Formula; Space group; System; Functional; Remark; Result
amorphous indium zinc oxide with an atomic In:Zn ratio of 1:1; -; "In atom (bonded to 6 O; 2.33 Å from the defect) at an O vacancy (charge +2; the missing O was bonded to 4 In; nearest metals In at 2.2 Å, In at 2.3 Å, In at 2.4 Å, In at 2.8 Å and Zn at 3.2 Å)"; HSE06 on r²SCAN geometries; "such values missed their lab check, which had only other elements; a learned potential made the glass"; C_Q (e²qQ/h) of ¹¹⁵In -222 MHz
bare rutile TiO2(110); -; recoil ejection of O from the surface, kick along the outward normal to the O atom, which has 2 O-Ti bonds to the surface and is outermost, 1.15 nm² cell at 0 K, one trajectory after a recoil of 8.89 eV; r²SCAN molecular dynamics; -; "local magnetic moment in the atomic spheres of the O at 5.4 fs 0.00 μB; local magnetic moment in the atomic spheres of the O at 12.06 fs 0.64 μB; local magnetic moment in the atomic spheres of the O at 21.29 fs 0.96 μB; local magnetic moment in the atomic spheres of the O at 31.62 fs 1.22 μB; local magnetic moment in the atomic spheres of the O at 48.28 fs 1.34 μB"
cubic O3Y2; -; N substituting for O paired with Si substituting for Y, charge state +2, C1 symmetry; r2SCAN meta-GGA; -; "mean separation of the defect's silicon atom from 3 neighbouring oxygen atoms 1.677 Å; bond length r(N–O) in the defect centre 1.601 Å; net μ_spin 0 μB"
non-crystalline In–Ga–Zn oxide with [In]:[Ga]:[Zn] = 2:1:3; -; "O atom (bonded to 1 In, 1 Ga and 2 Zn; 2.98 Å from the defect) at an O vacancy holding two H (charge 0; as two H on metals; the missing O was bonded to 3 In and 1 Zn; nearest metals In at 2.0 Å, In at 2.1 Å, Zn at 2.5 Å, In at 2.6 Å and Zn at 3.2 Å)"; HSE06 on r²SCAN geometries; "such values missed their lab check; a learned potential made the glass"; ¹⁷O quadrupole coupling constant (C_Q) 3.68 MHz
AlN(10-10) with one OH on each top Al and one H on each top N, after 6.5 OH per nm² are replaced by Br; -; reaction OH(surface) + HBr(g) → Br(surface) + H2O(g), 0.93 nm² supercell; HSE06//r²SCAN+rVV10; "not checked against measurements; the starting surface has a lower form"; "average ΔE of reaction over the coverage range from zero to the present coverage 0.18 eV; average reaction energy from 4.3 per nm² to this coverage 0.49 eV"
hafnium adatom on molybdenum (100); -; -; GGA-PBEsol; probably depends on the cell's size; "shortest interatomic distance to Mo at the equilibrium adsorption site (lowest in energy) 2.68 Å; adatom height at the lowest-energy site, relative to the outermost atom of the clean surface 1.56 Å; net atomic charge from Bader analysis at the most stable site 0.48 e; abs(ms) of the adatom from Hirshfeld partitioning, lowest-energy adsorption site 0.00 μB"
Ag in place of one Al atom in the top plane of the Al-terminated NiAl(100) surface; -; -; rev-vdW-DF2; this method missed its lab check on pure metals; energy of the impurity at this site relative to the same kind of site 5.7 Å deep (negative means more stable here) -1.58 eV
h-BN; P63/mmc; vacancy of B, net spin 1 μB at charge -2 and 0 μB at charge -3, in a metastable form at charge -3; HSE06 hybrid DFT; an unsure charge correction; "ΔQ (-2/-3) 2.17 amu^½ Å; maximum atomic displacement between charge states -2 and -3 0.35 Å"
alpha-Al2O3; R-3c, rhombohedral; Ga substituting for Al paired with interstitial O, charge -1, spin 1/2, about C1 symmetry, nucleus: O with 4 Al at 1.83 to 1.99 Å, 2.18 Å from the atom with the most spin; HSE06 hybrid DFT; this charge is never the stable one; "principal component of A(¹⁷O) with the smallest absolute value -20.0 MHz; ¹⁷O HFC principal value Aii (second largest in magnitude) -20.1 MHz; ¹⁷O A-tensor eigenvalue of largest magnitude -41.1 MHz; core-polarisation term of the isotropic ¹⁷O HFCC 5.22 MHz"
hydroxylated m-HfO2(001) surface at a bridging OH coverage of 7.6 nm⁻²; -; band of the Mo-O stretch of O bonded to Mo (one mode per cell) at the reacting site after the step O-H* + O-MoO2Cl* → (O)2MoO2* + HCl (earlier: MoO2Cl2 binds at O-H and loses Cl as HCl), 1.1 nm² surface cell; GGA-PBEsol; "not checked against measurements; the product may have lower forms"; surface-normal component of the infrared intensity per cell 100 km/mol
diffusion of the interstitial Cl along the Σ7 (21-30) twin boundary in WC-type TaN; -; -; GGA-PBEsol; "not checked against measurements; a path might leave an antisite behind"; migration activation energy Ea,m parallel to [4-510] 6.43 eV
polar Pca2₁ phase of HfO2 with 6.25 cat.% Al and 6.25 cat.% Nb; -; epitaxially strained to the (001) plane of the polar phase at -2% biaxial strain, in its own lowest-energy orientation, single Hf28Al2Nb2O64 SQS; GGA-PBEsol; not checked against measurements; "pseudocubic lattice parameter, shortest axis 4.881 Å; second-longest pseudocubic lattice parameter 5.126 Å; longest pseudocubic lattice constant 5.242 Å"
β-Ga2O3; C2/m, monoclinic; Mg substituting for Ga paired with Mg substituting for Ga, charge 0, spin 1, on the Ga site with 4 O at a mean 1.84 Å and the Ga site with 6 O at a mean 2.00 Å, about C1 symmetry, nucleus: Ga with 4 O at 1.82 to 1.88 Å, 1.88 Å from the atom with the most spin; r²SCAN on HSE06 geometries; -; "nuclear quadrupole coupling constant (NQCC) of gallium-69 24.0 MHz; net unpaired spin inside the atomic Voronoi polyhedron -0.007 electrons"
gas-phase ion-pair formation e⁻ + LaCp2(SH) → LaCp(SH)⁺ + Cp⁻ + e⁻; -; -; PBE0-D3(BJ)//ωB97X-D3(BJ); not checked against measurements; thermochemical threshold at 0 K 7.59 eV
non-crystalline In–Ga–Zn oxide with [In]:[Ga]:[Zn] = 5:1:3; -; "O atom (bonded to 3 In; 3.47 Å from the defect) at an O vacancy holding one H (charge -1; as H on metal; the missing O was bonded to 3 In and 1 Zn; nearest metals In at 1.6 Å, In at 2.0 Å, Zn at 2.1 Å, In at 2.7 Å and In at 3.4 Å)"; HSE06 on r²SCAN geometries; "such values missed their lab check; a learned potential made the glass; it may ionize in a larger cell; metals trap two of the electrons, and in HSE06 such forms are almost never as stable as charge +1"; ¹⁷O quadrupole coupling constant (C_Q) 5.15 MHz
SiH2SiH2 adsorbed on O-precovered (5.9 nm⁻²) Si-terminated Mo3Si(110); -; supercell area of 1.35 nm²; RPBE//rev-vdW-DF2; "the same calculation in rev-vdW-DF2 missed its lab check on clean surfaces; an adsorbate has partly split"; "formation energy relative to SiH4(g) and H2(g) -0.62 eV; shift in adsorption energy vs. the clean surface (positive if weaker) 0.46 eV"
Si(110), with one H on each top Si atom; -; "etch step Br2(g) → Br (held as an anion, near the surface but with no covalent bond to it) + Br (on the site's own Si and its neighbour Si), with the surface's Si-Si (the named bond) parted (the first reaction of Br2 near the Si-Si chain bond of (*Si)(*SiH)SiBr2; once the site has reacted with 1 HBr), 1.25 nm² cell"; r²SCAN+rVV10; its k-points omit Γ, so the gap may be too wide; "slab valence band maximum (VBM) including surface states, relative to vacuum, before reaction -5.57 eV; vacuum-aligned LUMO level of the starting slab -3.58 eV"
Li in place of Al at the 180° domain wall on (10-10) in wurtzite AlN; -; the zigzag inversion boundary IDB*, charge -2, one defect per 185 Å² of wall, wall moving held flat; PBEsol on r²SCAN+rVV10 geometries; not checked against measurements; total barrier to moving the same area of domain wall with no defect present 5.594 eV
ordered Hf0.5Zr0.5O2; Pc, monoclinic; Sc substituting for Hf paired with the H interstitial, polar orthorhombic phase, Hf and Zr in alternate (001) planes, charge +1, spin 1/2, about C1 symmetry, nucleus: O with 2 Hf at 2.02 to 2.23 Å and 1 Zr at 2.17 Å, 2.57 Å from the atom with the most spin; HSE06 hybrid DFT; -; integrated p spin density inside the atomic PAW sphere 0.083 electrons
2H-WS2; P63/mmc; C on S's site, 2H polytype, at the measured lattice, charge -1, C3v symmetry, local vibrational mode: the 2nd highest of 2; GGA-PBEsol; -; harmonic vibrational frequency 611 cm^-1
W_Ga with added H near the a-SiO2/a-InGaZnO4 interface; -; distance from interface 1 into the amorphous InGaZnO4: 0.3 Å; r2SCAN meta-GGA; "one site in one model; shallow levels aren't counted; the passivant doesn't stay bonded at the defect; its depth differs with its charge"; "stable charge state at the VBM of amorphous InGaZnO4 4 e; stable charge state at the CBM of amorphous InGaZnO4 3 e"
amorphous In-Ga-Zn oxide (In:Ga:Zn = 3:1:1); -; O atom (bonded to 3 In at 2.05 to 2.18 Å), defect-free, quenched sample 8; HSE06 on r²SCAN geometries; "such values missed their lab check; a learned potential made the glass"; ¹⁷O quadrupole coupling constant (C_Q) 5.49 MHz
amorphous SiO2 surface bearing 4.1 OH groups per nm²; -; "reaction O-H* + O-Fe(iPr-amd)* → (O)2Fe* + HiPr-amd (later ligand exchange; following O-H* + Fe(iPr-amd)2 → O-Fe(iPr-amd)* + HiPr-amd; the grafted Fe is bonded to one O of the surface; iPr-amd = N,N'-diisopropylacetamidinato), 1.45 nm² supercell"; RPBE//r²SCAN+rVV10; "not checked against measurements; may be largely strain; one patch of a glass that a learned potential made"; "reaction energy ΔEr to the isolated products 0.31 eV; ΔEr to the adsorbed product state, prior to desorption -0.34 eV; product desorption energy 0.65 eV"
the aqueous cleavage of the Si-O bond of Si(OH)2-O in the ring Si(OH)2O(SiH2O)2 (a cluster model of strained SiO2) by H2F3⁻; -; 3 further explicit waters, etchant at 1 mol/L, associative path; ωB97M-V/SMD//B3LYP-D4; this method missed its lab check; "free energy of activation ΔG_act (25 °C, max. rise from reactants or any prior minimum) 52.7 kJ/mol; log₁₀(k_TST/s⁻¹) per bond (25 °C, [etchant] = 1 M) 3.6; dilute-limit log k at 25 °C (k = second-order Eyring rate constant per bond in M⁻¹ s⁻¹) 3.6"